Computed values

r2SCAN run on α-calcium metasilicate (C2/c) finished: mh* (2° from c) = 3.7 mₑ, hole effective mass along the b axis = 6.8 mₑ, hole effective mass at 2° from the normal to the bc plane = 7.6 mₑ
r2SCAN+rVV10 run on copper(I) sulfate (Fddd) finished: magnitude of e²qQ/h at the S site = 1.92 MHz, frequency of the uppermost S NQR line = 0.964 MHz, principal EFG component Vzz at the O site = 14.0 ×10²¹ V/m², η of the EFG at O = 0.33, magnitude of e²qQ/h at the O site = 8.67 MHz, frequency of the uppermost O NQR line = 2.55 MHz
r2SCAN run on U-Mo compound U₂Mo (Fmmm) finished: volume per atom = 18.8 Å3/atom
r2SCAN+rVV10 run on Na5SbS4Cl2 (Amm2) finished: energy separation between the two highest valence bands = 0.22 eV
r2SCAN run on CrSi2 (I4/mmm) finished: interband ε2 at 3 eV = 19, interband ε2 at 5 eV = 36
r2SCAN run on CmPN3 (P21) finished: nearest-neighbour bond length d(P–N) = 1.61 Å, shortest Cm–N bond length = 2.20 Å
r2SCAN run on Sr3Rh2 (Cmmm) finished: ħω_p = 2.61 eV, Fermi-surface rms average of vF = 3.69 ×10⁵ m/s, ρλ = 28.7 ×10⁻¹⁶ Ω m², ωp,min = 2.36 eV, highest plasma frequency ωp in any direction = 3.02 eV, ρ0λ along the best axis = 20.6 ×10⁻¹⁶ Ω m²
r2SCAN+rVV10 run on cesium sodium gadolinium iodide Cs₂NaGdI₆ (Fm3̄m) finished: nearest-neighbour bond length d(Gd–I) = 3.02 Å, nearest-neighbour bond length d(Na–I) = 3.06 Å, nearest-neighbour bond length d(Cs–I) = 4.30 Å